Computed values

When the OH adsorbate on Ir(211) with an existing adlayer of 1.6 C5H4Me per nm² (1.82 nm² surface supercell) is calculated with rev-vdW-DF2 (remark: this method missed its lab check on clean surfaces; the clean surface's cell may differ in width), the adsorption energy difference from the bare surface (positive if weaker) is 0.06 eV.

We ran r²SCAN+rVV10//rev-vdW-DF2 on Si3H8 adsorbed on Si-terminated CoSi2(111) precovered with 2.7 Me-amd per nm² (1.49 nm² cell, Me-amd: N,N'-dimethylacetamidinate) (remark: the same calculation in rev-vdW-DF2 missed its lab check on clean surfaces; the layer has a lower arrangement that the search missed; the clean surface's cell may differ in width) and found that its adsorption energy difference from the bare surface (positive if weaker) is -0.02 eV.

When atomic hydrogen adsorbed on molybdenum (321) with (CH3)3CN preadsorbed at 3.0 per nm² (1.67 nm² surface supercell) is calculated with rev-vdW-DF2 (remark: this method missed its lab check on clean surfaces; the layer has a lower arrangement that the search missed; the search may have missed a lower arrangement of the layer; the clean surface's cell may differ in width), the adsorption energy difference from the bare surface (positive if weaker) is -0.09 eV.

When atomic H adsorbed on Al/Ni-terminated NiAl(110) precovered with 1.2 iPr-amd per nm² (1.64 nm² cell, iPr-amd: N,N'-diisopropylacetamidinate) is calculated with optB88-vdW//rev-vdW-DF2 (remark: the same calculation in rev-vdW-DF2 missed its lab check on clean surfaces; the clean surface's cell may differ in width), the adsorption energy difference from the bare surface (positive if weaker) is -0.06 eV.

We ran RPBE//rev-vdW-DF2 on AlH(CH3)2 adsorbed on the Al-terminated Al3Ti(110) surface pre-covered by 15.0 F nm⁻² (1.4 nm² surface supercell) (remark: the same calculation in rev-vdW-DF2 missed its lab check on clean surfaces; the surface itself rearranges; an adsorbed state may be short-lived; the layer has a lower arrangement that the search missed; may include a further rebuilding of the surface; it binds differently on the clean surface) and found that its adsorption energy difference from the bare surface (positive if weaker) is 0.65 eV.

We ran optB88-vdW//rev-vdW-DF2 on SiH2Cl2 adsorbed on Si-terminated MnP-type RhSi(011) (axes b < a < c) precovered with 4.4 CH2CHCH2 per nm² (1.58 nm² cell) (remark: the same calculation in rev-vdW-DF2 missed its lab check on clean surfaces; an adsorbed state may be short-lived) and found that its adsorption energy difference from the bare surface (positive if weaker) is 0.04 eV.

When Ru(acac) adsorbed on Al-terminated RuAl(100) precovered with 7.4 Al per nm² (1.61 nm² cell, acac: acetylacetonate) is calculated with optB88-vdW//rev-vdW-DF2 (remark: the same calculation in rev-vdW-DF2 missed its lab check on clean surfaces; the surface itself rearranges; the clean surface's cell may differ in width), the adsorption energy difference from the bare surface (positive if weaker) is -0.97 eV.

We ran r²SCAN+rVV10//rev-vdW-DF2 on atomic N on the (111) facet of Rh precovered with 1.9 MeCp ligands per square nanometre (1.57 nm² surface supercell) (remark: the same calculation in rev-vdW-DF2 missed its lab check on clean surfaces; the slab's lower magnetic state isn't used; the clean surface's cell may differ in width) and found that its adsorption energy difference from the bare surface (positive if weaker) is 0.02 eV.

We ran rev-vdW-DF2 on adsorbed IrCl(CO)3 on IrAl(110) (mixed Al/Ir termination, C2H5 precoverage 3.9 nm⁻²) (1.02 nm² surface supercell) (remark: this method missed its lab check on clean surfaces; an adsorbed state may be short-lived; it may split as it lands) and found that its adsorption energy difference from the bare surface (positive if weaker) is 0.14 eV.

We ran RPBE//rev-vdW-DF2 on adsorbed SiH3CH3 on the Si-terminated (111) surface of C54-phase TiSi2 at a N(CH3)2 precoverage of 3.7 nm⁻² (1.36 nm² surface supercell) (remark: the same calculation in rev-vdW-DF2 missed its lab check on clean surfaces; it binds differently on the clean surface) and found that its adsorption energy difference from the bare surface (positive if weaker) is -0.04 eV.

When atomic H adsorbed on Co/Si-terminated CoSi(100) precovered with 3.2 Me-amd per nm² (1.56 nm² cell, Me-amd: N,N'-dimethylacetamidinate) is calculated with r²SCAN+rVV10//rev-vdW-DF2 (remark: the same calculation in rev-vdW-DF2 missed its lab check on clean surfaces; the layer rearranges into a lower form than its reference; the slab's lower magnetic state isn't used; the clean surface's cell may differ in width), the adsorption energy difference from the bare surface (positive if weaker) is -0.17 eV.

We ran r²SCAN+rVV10//rev-vdW-DF2 on SiH3N(CH3)2 adsorbed on Ru/Si-terminated CsCl-type RuSi(110) precovered with 12.3 O per nm² (0.97 nm² surface supercell) (remark: the same calculation in rev-vdW-DF2 missed its lab check on clean surfaces; the surface itself rearranges; the layer rearranges into a lower form than its reference; an adsorbed state may be short-lived; it may split as it lands; the search may have missed a lower arrangement of the layer; may include a further rebuilding of the surface; it binds differently on the clean surface) and found that its adsorption energy difference from the bare surface (positive if weaker) is 1.85 eV.

We ran optB88-vdW//rev-vdW-DF2 on HCHO adsorbed on Ru(0001) in the presence of 1.3 preadsorbed ethylbenzene molecules per nm² (1.59 nm² cell, PhEt: ethylbenzene) (remark: the same calculation in rev-vdW-DF2 missed its lab check on clean surfaces; the clean surface's cell may differ in width) and found that its adsorption energy difference from the bare surface (positive if weaker) is -0.02 eV.

We ran r²SCAN+rVV10//rev-vdW-DF2 on SiH3N(CH3)2 adsorbed on the Si-terminated NiSi2(111) surface pre-covered by 15.6 Ni nm⁻² (1.15 nm² surface supercell) (remark: the same calculation in rev-vdW-DF2 missed its lab check on clean surfaces; it binds differently on the clean surface) and found that its adsorption energy difference from the bare surface (positive if weaker) is -1.74 eV.

We ran rev-vdW-DF2 on SiHCl3* on Si-terminated IrSi(011) (b < a < c) at a preadsorbed Ir coverage of 19.1 nm⁻² (1.57 nm² surface supercell) (remark: this method missed its lab check on clean surfaces; the surface itself rearranges; it may split as it lands; it binds differently on the clean surface) and found that its adsorption energy difference from the bare surface (positive if weaker) is -0.24 eV.

When MoO2Br2 adsorbed on the H-precovered (7.3 nm⁻²), Si-terminated (112) surface of tetragonal MoSi2 (1.24 nm² surface supercell) is calculated with rev-vdW-DF2 (remark: this method missed its lab check on clean surfaces; the surface itself rearranges; the layer rearranges into a higher form than its reference, and a lower one may exist; an adsorbed state may be short-lived), the adsorption energy difference from the bare surface (positive if weaker) is 0.14 eV.

We ran RPBE//rev-vdW-DF2 on AlH3(N(CH3)3) adsorbed on Al/Sc-terminated Al3Sc(111) precovered with 2.5 Me-amd per nm² (2.03 nm² cell, Me-amd: N,N'-dimethylacetamidinate) (remark: the same calculation in rev-vdW-DF2 missed its lab check on clean surfaces; the layer rearranges into a higher form than its reference, and a lower one may exist; it may split as it lands; an adsorbed state may be short-lived; the clean surface's cell may differ in width) and found that its adsorption energy difference from the bare surface (positive if weaker) is 0.82 eV.

We ran r²SCAN+rVV10//rev-vdW-DF2 on Cu(P(CH3)3)(acac) adsorbed on Al-terminated θ-CuAl2(001) precovered with 15.9 Al per nm² (1.83 nm² cell, acac: acetylacetonate) (remark: the same calculation in rev-vdW-DF2 missed its lab check on clean surfaces; an adsorbed state may be short-lived; a bond is so stretched that an adsorbate may be little more than its pieces; the clean surface was searched harder than the layer; it binds differently on the clean surface) and found that its adsorption energy difference from the bare surface (positive if weaker) is 0.74 eV.

When SiH3SiHSiH3 adsorbed on the Si-terminated NbSi2(10-12) surface precovered with 13.7 Si atoms/nm² (1.53 nm² surface supercell) is calculated with RPBE//rev-vdW-DF2 (remark: the same calculation in rev-vdW-DF2 missed its lab check on clean surfaces; an adsorbed state may be short-lived; the layer has a lower arrangement that the search missed), the adsorption energy difference from the bare surface (positive if weaker) is 0.48 eV.

When Ti(N(CH3)2)2Cl2 adsorbed on Al-terminated γ-TiAl(110) precovered with 3.7 N(CH3)2 per nm² (1.37 nm² surface supercell) is calculated with RPBE//rev-vdW-DF2 (remark: the same calculation in rev-vdW-DF2 missed its lab check on clean surfaces; it binds differently on the clean surface), the adsorption energy difference from the bare surface (positive if weaker) is 0.99 eV.

When WO2 adsorbed on the O-precovered (12.1 nm⁻²), Si-terminated (112) surface of tetragonal WSi2 (1.24 nm² surface supercell) is calculated with r²SCAN+rVV10//rev-vdW-DF2 (remark: the same calculation in rev-vdW-DF2 missed its lab check on clean surfaces; the surface itself rearranges; the layer rearranges into a higher form than its reference, and a lower one may exist; an adsorbed state may be short-lived; may include a further rebuilding of the surface; the clean surface was searched harder than the layer), the adsorption energy difference from the bare surface (positive if weaker) is 0.73 eV.

We ran r²SCAN+rVV10//rev-vdW-DF2 on MoF5/Mo3Si(110) (Si termination, N(CH3)2 precoverage 3.0 nm⁻²) (1.35 nm² surface supercell) (remark: the same calculation in rev-vdW-DF2 missed its lab check on clean surfaces; the layer rearranges into a higher form than its reference, and a lower one may exist; an adsorbed state may be short-lived) and found that its adsorption energy difference from the bare surface (positive if weaker) is 0.20 eV.

We ran optB88-vdW//rev-vdW-DF2 on Pt(CH2CHCH2)2 adsorbed on Si-terminated PtSi(011) (axes b < a < c) precovered with 3.8 N(CH3)2 per nm² (1.58 nm² surface supercell) (remark: the same calculation in rev-vdW-DF2 missed its lab check on clean surfaces; it binds differently on the clean surface) and found that its adsorption energy difference from the bare surface (positive if weaker) is 1.92 eV.

When Si2H6 adsorbed on the Ni/Si-terminated (111) surface of NiSi precovered with 1.3 iPr-amd per nm² (1.54 nm² cell, iPr-amd: N,N'-diisopropylacetamidinate) is calculated with RPBE//rev-vdW-DF2 (remark: the same calculation in rev-vdW-DF2 missed its lab check on clean surfaces; an adsorbed state may be short-lived; the clean surface's cell may differ in width; it binds differently on the clean surface), the adsorption energy difference from the bare surface (positive if weaker) is -0.12 eV.